First-principles data

Within DFT-LDA, polar Pca2₁ Hf0.5Zr0.5O2 containing Be on 3.12% of cation sites together with compensating O-site vacancies on 1.56% of O sites (Zr16Hf15BeO63 SQS (one configuration), (001) film strained biaxially by +2%, collective polarization reversal with role reversal of polar and spacer layers) (remark: not checked against measurements) is found to have an energy barrier to polarisation reversal, ΔEb of 30.9 meV per formula unit, an E_reversed − E_initial (dopants fixed in place) of -2.8 meV per formula unit and a ferroelectric polarization Ps along c, half of the total reversal 2P_s of 44.8 μC cm⁻².
Within LAK, Cl_N in an amorphous HfO2/amorphous SiO2 stack between TiN(001) electrodes with 1.7 excess O per nm² (in the electrode's outer plane at interface 1 (with the amorphous HfO2), at a site bonded to 5 Ti, 8.6×10¹³ per cm²) (remark: one site in one model; only its sign was checked against measurements) is found to have an electron Schottky barrier shift (positive if the effective work function rises) of -0.11 eV.
Within r2SCAN meta-GGA, an In atom (bonded to 6 O at 2.12 to 2.30 Å) in a-InGaZnO4 cooled at a rate of 3 × 10¹² K/s (pristine, quenched model 6) (remark: such values missed their lab check, which had only other elements; a learned potential made the glass) is found to have a nuclear quadrupole interaction constant C_Q(¹¹⁵In) of -118 MHz and a η (EFG) of 0.30.
BH2OC(CF3)(CHC(CF3)(O)) on Rh(100) was studied in rev-vdW-DF2 (remark: a lower, chelated state may have been missed; some starts fell apart, so it may be short-lived), where its nearest surface Rh distance from adsorbate B equals 2.18 Å, its nearest surface Rh distance from adsorbate H equals 1.64 Å, its nearest surface Rh distance from adsorbate C equals 2.10 Å, its nearest surface Rh distance from adsorbate O equals 2.11 Å, its r_max(B–H), adsorbate-internal bonds equals 1.49 Å and its adsorbate B–O bond length equals 1.40 Å.